Simulation summary

Q: What does r²SCAN give for gallium volume diffusion in crystalline fcc gold (remark: this method missed its lab check)?
A: The energy penalty for substitutional occupancy by Ga relative to its most stable state there is 0.00 eV and the energy of the Ga_Au–v_Au pair above the most favourable Ga configuration there is 0.33 eV.

Task: estimate the r²SCAN result for Ga diffusion in bulk fcc Al (remark: this method missed its lab check).
Answer: energy penalty for substitutional occupancy by Ga relative to its most stable state there 0.00 eV and energy of the Ga_Al–v_Al pair above the most favourable Ga configuration there 0.64 eV